First-principles data

HSE06 with spin-orbit coupling gives Zn2PtO4 (P4_122, No. 91) a VBM spin splitting (HSE06) of 4 meV, a HSE06 Rashba coefficient αR at the VBM of 0.07 eV Å, a fraction of the valence-band-edge spin texture along a single axis (HSE06) of 100 %, an overall weight of one spin axis in the VB-edge spin texture with the HSE06 hybrid functional of 100 % and a valley splitting Δv of the valence band edge at the HSE06 level of 0.000 meV.
HSE06 with spin-orbit coupling gives TlBiO2 (P2, No. 3) a VBM spin splitting (HSE06) of 18 meV and a valley splitting Δv of the valence band edge at the HSE06 level of 18 meV.